Computed values

| formula | case | functional | remark | result |
|---|---|---|---|---|
| SiO2 on (1-100)-oriented SiC (4H polytype) | interstitial C (charge +1; spin moment 1 μB; 1.1 Å into the amorphous SiO2 from the interface; nearest its centre are C at 0.0 Å, O at 1.1 Å and C at 1.3 Å) in a stack | PBEsol on HSE06 geometries | atoms' shifts narrowly missed their lab check; one small model of the interface; includes a wider rearrangement of the stack; atoms move off their sites | defect-induced initial-state O 1s CLS of a single atom at 1.1 Å from the centre of the defect 3.04 eV; defect-induced initial-state C 1s CLS of a single atom at 1.3 Å from the centre of the defect 0.91 eV; initial-state contribution to the defect-induced Si 2p binding-energy shift ΔEB of an individual atom 2.6 Å from the defect center (algebraically lower of 2 distinct shifts at that distance) 1.01 eV; defect-induced Si 2p core-level binding energy shift (initial-state approximation, single atom at 2.6 Å from the defect centre, higher-valued of 2 groups there) 1.11 eV; defect-induced initial-state O 1s CLS of a single atom at 2.7 Å from the centre of the defect 0.75 eV; defect-induced initial-state O 1s CLS of a single atom at 2.8 Å from the centre of the defect 0.84 eV |
| amorphous Al2O3 on amorphous InGaZnO4 | O vacancy with added F (charge +1; 0.7 Å into the amorphous Al2O3 from the interface; nearest its centre are F at 0.0 Å, Al at 1.9 Å and Al at 1.9 Å) in a stack | PBEsol on HSE06 geometries | atoms' shifts narrowly missed their lab check; one small model of the interface; includes a wider rearrangement of the stack | initial-state O 1s BE shift due to the defect for the atom with the 3rd highest of 3 distinct values 2.8 Å from its center 0.08 eV; defect-induced chemical shift of the oxygen 1s binding energy (initial state, one atom, 2nd highest value among 3 environments at 2.8 Å from the defect centre) 0.14 eV; change in O 1s binding energy on introducing the defect (initial-state model, single-atom value, highest among 3 kinds of site 2.8 Å from the defect centre) 0.54 eV; defect-induced initial-state In 3d CLS of a single atom at 2.9 Å from the centre of the defect 0.14 eV; defect-induced initial-state Al 2p CLS of a single atom at 2.9 Å from the centre of the defect 0.23 eV; initial-state contribution to the defect-induced O 1s binding-energy shift ΔEB of an individual atom 3.2 Å from the defect center (algebraically lower of 2 distinct shifts at that distance) 0.46 eV |
| a-SiO2/a-InGaZnO4 stack (model 2) | O vacancy with added H (charge +3; 4.6 Å into the amorphous SiO2 from the interface; nearest its centre are O at 1.0 Å, H at 1.7 Å and Si at 2.0 Å) in a stack | PBEsol on HSE06 geometries | atoms' shifts narrowly missed their lab check; one small model of the interface; includes a wider rearrangement of the stack; atoms move off their sites; the passivant doesn't stay bonded at the defect | defect-induced initial-state O 1s CLS of a single atom at 3.6 Å from the centre of the defect 1.64 eV; defect-induced initial-state O 1s CLS of a single atom at 4.3 Å from the centre of the defect 0.74 eV; initial-state contribution to the defect-induced Si 2p binding-energy shift ΔEB of an individual atom 4.4 Å from the defect center (algebraically lower of 2 distinct shifts at that distance) 0.55 eV; defect-induced Si 2p core-level binding energy shift (initial-state approximation, single atom at 4.4 Å from the defect centre, higher-valued of 2 groups there) 1.00 eV; defect-induced initial-state O 1s CLS of a single atom at 4.4 Å from the centre of the defect 0.29 eV; defect-induced initial-state Si 2p CLS of a single atom at 4.7 Å from the centre of the defect 1.54 eV |
| Hf0.5Zr0.5O2/SiO2 on Si(001) | interstitial H (charge -1; 2.5 Å into the amorphous SiO2 from the SiO2/Hf0.5Zr0.5O2 interface nearest the channel's lower face; nearest its centre are H at 0.0 Å, Si at 1.5 Å and O at 2.3 Å) in a stack | PBEsol on HSE06 geometries | atoms' shifts narrowly missed their lab check; one small model of the interface; atoms move off their sites | defect-induced initial-state O 1s CLS of a single atom at 3.7 Å from the centre of the defect -0.34 eV; defect-induced initial-state Zr 3d CLS of a single atom at 3.8 Å from the centre of the defect -0.01 eV; defect-induced initial-state Si 2p CLS of a single atom at 3.8 Å from the centre of the defect -0.21 eV |
| GeO2/Ge(001) interface | O vacancy (charge 0; 4.9 Å into the amorphous GeO2 from the interface; nearest its centre are Ge at 1.6 Å, O at 2.6 Å and O at 2.9 Å) in a stack | PBEsol on HSE06 geometries | atoms' shifts narrowly missed their lab check; one small model of the interface; atoms move off their sites | defect-induced initial-state O 1s CLS of a single atom at 3.2 Å from the centre of the defect -1.44 eV; defect-induced initial-state O 1s CLS of a single atom at 3.3 Å from the centre of the defect 0.06 eV; defect-induced initial-state O 1s CLS of a single atom at 3.4 Å from the centre of the defect 0.21 eV; defect-induced initial-state O 1s CLS of a single atom at 3.5 Å from the centre of the defect -0.16 eV; defect-induced initial-state O 1s CLS of a single atom at 3.6 Å from the centre of the defect -0.23 eV; initial-state O 1s BE shift due to the defect for the atom with the 3rd highest of 3 distinct values 3.7 Å from its center -0.32 eV |
| amorphous Al2O3 on amorphous InGaZn4O7 | interstitial O (charge -2; 0.3 Å into the amorphous Al2O3 from the interface; nearest its centre are O at 0.0 Å, Al at 1.8 Å and Al at 1.8 Å) in a stack | PBEsol on HSE06 geometries | atoms' shifts narrowly missed their lab check; one small model of the interface; includes a wider rearrangement of the stack; atoms move off their sites | initial-state contribution to the defect-induced O 1s binding-energy shift ΔEB of an individual atom 2.9 Å from the defect center (algebraically lower of 2 distinct shifts at that distance) -1.52 eV; defect-induced O 1s core-level binding energy shift (initial-state approximation, single atom at 2.9 Å from the defect centre, higher-valued of 2 groups there) -0.98 eV; initial-state contribution to the defect-induced O 1s binding-energy shift ΔEB of an individual atom 3.0 Å from the defect center (algebraically lower of 2 distinct shifts at that distance) -0.62 eV; defect-induced O 1s core-level binding energy shift (initial-state approximation, single atom at 3.0 Å from the defect centre, higher-valued of 2 groups there) -0.09 eV; defect-induced initial-state Zn 2p CLS of a single atom at 3.0 Å from the centre of the defect -0.33 eV; initial-state contribution to the defect-induced O 1s binding-energy shift ΔEB of an individual atom 3.1 Å from the defect center (algebraically lower of 2 distinct shifts at that distance) -0.52 eV |
| SiO2 on the polar planes of GaN | N dangling bond (backed by three Ga) (charge -1; 1.0 Å into the GaN from the interface at the N face (000-1) of GaN; nearest its centre are N at 0.0 Å, Ga at 1.8 Å and Ga at 1.8 Å) in a stack | PBEsol on HSE06 geometries | atoms' shifts narrowly missed their lab check; one small model of the interface | defect-induced initial-state O 1s CLS of a single atom at 3.1 Å from the centre of the defect -0.72 eV; defect-induced initial-state O 1s CLS of a single atom at 3.2 Å from the centre of the defect -0.67 eV |
| (001)-oriented monoclinic HfO2 on amorphous SiO2 | O vacancy (charge +2; 3.5 Å into the monoclinic HfO2 from the interface; nearest its centre are O at 0.4 Å, Hf at 2.0 Å and Hf at 2.1 Å) in a stack | PBEsol on HSE06 geometries | atoms' shifts narrowly missed their lab check; one small model of the interface; atoms move off their sites; the defect has rebonded away from its first site | change in O 1s binding energy on introducing the defect (initial-state model, single-atom value, highest among 3 kinds of site 2.6 Å from the defect centre) 0.67 eV; defect-induced initial-state O 1s CLS of a single atom at 2.7 Å from the centre of the defect 0.70 eV; initial-state contribution to the defect-induced O 1s binding-energy shift ΔEB of an individual atom 2.9 Å from the defect center (algebraically lower of 2 distinct shifts at that distance) 0.42 eV; defect-induced O 1s core-level binding energy shift (initial-state approximation, single atom at 2.9 Å from the defect centre, higher-valued of 2 groups there) 0.72 eV; initial-state contribution to the defect-induced O 1s binding-energy shift ΔEB of an individual atom 3.0 Å from the defect center (algebraically lower of 2 distinct shifts at that distance) 0.38 eV; defect-induced O 1s core-level binding energy shift (initial-state approximation, single atom at 3.0 Å from the defect centre, higher-valued of 2 groups there) 1.23 eV |
| all-amorphous HfO2-on-Al2O3 stack | O vacancy with added H (charge +3; 1.2 Å into the amorphous HfO2 from the interface; nearest its centre are H at 0.0 Å, O at 1.0 Å and O at 1.8 Å) in a stack | PBEsol on HSE06 geometries | atoms' shifts narrowly missed their lab check; one small model of the interface; includes a wider rearrangement of the stack; atoms move off their sites; the passivant doesn't stay bonded at the defect | defect-induced initial-state O 1s CLS of a single atom at 1.0 Å from the centre of the defect 1.05 eV; defect-induced initial-state O 1s CLS of a single atom at 1.8 Å from the centre of the defect 0.25 eV; defect-induced initial-state Al 2p CLS of a single atom at 2.2 Å from the centre of the defect 0.73 eV; defect-induced initial-state O 1s CLS of a single atom at 2.3 Å from the centre of the defect 0.35 eV; defect-induced initial-state O 1s CLS of a single atom at 2.6 Å from the centre of the defect 0.76 eV; defect-induced initial-state Hf 4f CLS of a single atom at 2.6 Å from the centre of the defect 0.56 eV |
| amorphous Al2O3 on monolayer MoS2 | O dangling bond (backed by two Al) (charge -1; 1.1 Å into the amorphous Al2O3 from the interface; nearest its centre are O at 0.0 Å, Al at 1.7 Å and Al at 1.7 Å) in a stack | PBEsol on HSE06+D3(BJ) geometries | atoms' shifts narrowly missed their lab check; one small model of the interface; includes a wider rearrangement of the stack | defect-induced initial-state O 1s CLS of a single atom at 0.0 Å from the centre of the defect -2.14 eV; initial-state contribution to the defect-induced Al 2p binding-energy shift ΔEB of an individual atom 1.7 Å from the defect center (algebraically lower of 2 distinct shifts at that distance) -0.84 eV; defect-induced Al 2p core-level binding energy shift (initial-state approximation, single atom at 1.7 Å from the defect centre, higher-valued of 2 groups there) -0.63 eV; defect-induced initial-state O 1s CLS of a single atom at 2.7 Å from the centre of the defect -0.76 eV; defect-induced initial-state O 1s CLS of a single atom at 2.8 Å from the centre of the defect -0.32 eV; defect-induced initial-state O 1s CLS of a single atom at 2.9 Å from the centre of the defect -0.42 eV |
| interface model of orthorhombic Hf0.5Zr0.5O2(100) on a-SiO2 | O vacancy with added N (charge -1; 0.8 Å into the orthorhombic Hf0.5Zr0.5O2 from the interface; nearest its centre are N at 0.0 Å, Zr at 2.0 Å and Hf at 2.0 Å) in a stack | PBEsol on HSE06 geometries | atoms' shifts narrowly missed their lab check; one small model of the interface; the alloy is an ordered stand-in | defect-induced initial-state O 1s CLS of a single atom at 2.8 Å from the centre of the defect -0.21 eV; initial-state contribution to the defect-induced O 1s binding-energy shift ΔEB of an individual atom 2.9 Å from the defect center (algebraically lower of 2 distinct shifts at that distance) -0.26 eV; defect-induced O 1s core-level binding energy shift (initial-state approximation, single atom at 2.9 Å from the defect centre, higher-valued of 2 groups there) -0.18 eV; defect-induced initial-state Si 2p CLS of a single atom at 2.9 Å from the centre of the defect -0.22 eV; initial-state contribution to the defect-induced O 1s binding-energy shift ΔEB of an individual atom 3.0 Å from the defect center (algebraically lower of 2 distinct shifts at that distance) -0.24 eV; defect-induced O 1s core-level binding energy shift (initial-state approximation, single atom at 3.0 Å from the defect centre, higher-valued of 2 groups there) -0.12 eV |
| orthorhombic Hf0.5Zr0.5O2 thin film between (111)-oriented TiN electrodes, with 5.6 additional oxygen atoms per square nanometer | interstitial O (1.5 Å into the orthorhombic Hf0.5Zr0.5O2 from the electrode's outer plane that the polarization points away from; nearest its centre are O at 0.0 Å, Ti at 2.0 Å and Zr at 2.2 Å) in a stack | PBEsol on r2SCAN geometries | atoms' shifts narrowly missed their lab check; one small model of the interface; the oxide has a head-to-head domain wall; includes a wider rearrangement of the stack; atoms move off their sites | defect-induced initial-state O 1s CLS of a single atom at 2.6 Å from the centre of the defect -0.19 eV; defect-induced initial-state O 1s CLS of a single atom at 2.7 Å from the centre of the defect -0.21 eV; defect-induced initial-state N 1s CLS of a single atom at 2.9 Å from the centre of the defect 0.00 eV; initial-state O 1s BE shift due to the defect for the atom with the 3rd highest of 3 distinct values 2.9 Å from its center -0.25 eV; defect-induced chemical shift of the oxygen 1s binding energy (initial state, one atom, 2nd highest value among 3 environments at 2.9 Å from the defect centre) -0.13 eV; change in O 1s binding energy on introducing the defect (initial-state model, single-atom value, highest among 3 kinds of site 2.9 Å from the defect centre) -0.03 eV |
| amorphous HfO2 on amorphous InGa3Zn2O8 | O vacancy with added 2 H (charge +4; 1.0 Å into the amorphous HfO2 from the interface; nearest its centre are O at 1.5 Å, H at 1.6 Å and O at 1.8 Å) in a stack | PBEsol on HSE06 geometries | atoms' shifts narrowly missed their lab check; one small model of the interface; includes a wider rearrangement of the stack; the passivant doesn't stay bonded at the defect | defect-induced initial-state O 1s CLS of a single atom at 1.5 Å from the centre of the defect 1.54 eV; defect-induced initial-state O 1s CLS of a single atom at 1.8 Å from the centre of the defect 0.57 eV; defect-induced initial-state Hf 4f CLS of a single atom at 2.0 Å from the centre of the defect 0.81 eV; initial-state contribution to the defect-induced O 1s binding-energy shift ΔEB of an individual atom 2.3 Å from the defect center (algebraically lower of 2 distinct shifts at that distance) 0.59 eV; defect-induced O 1s core-level binding energy shift (initial-state approximation, single atom at 2.3 Å from the defect centre, higher-valued of 2 groups there) 1.17 eV; defect-induced initial-state Hf 4f CLS of a single atom at 2.4 Å from the centre of the defect 0.84 eV |
| amorphous Al2O3 layer on beta-Ga2O3(-201) | O vacancy (charge +2; 0.8 Å into the β-Ga2O3 from the interface; nearest its centre are O at 1.9 Å, Ga at 2.2 Å and Ga at 2.3 Å) in a stack | PBEsol on HSE06 geometries | atoms' shifts narrowly missed their lab check; one small model of the interface; the glass has partly ordered; includes a wider rearrangement of the stack | initial-state contribution to the defect-induced O 1s binding-energy shift ΔEB of an individual atom 3.2 Å from the defect center (algebraically lower of 2 distinct shifts at that distance) 0.44 eV; defect-induced O 1s core-level binding energy shift (initial-state approximation, single atom at 3.2 Å from the defect centre, higher-valued of 2 groups there) 0.51 eV; defect-induced initial-state O 1s CLS of a single atom at 3.3 Å from the centre of the defect 0.61 eV; defect-induced initial-state Ga 2p CLS of a single atom at 3.3 Å from the centre of the defect 0.54 eV; defect-induced initial-state Ga 2p CLS of a single atom at 3.6 Å from the centre of the defect 0.46 eV |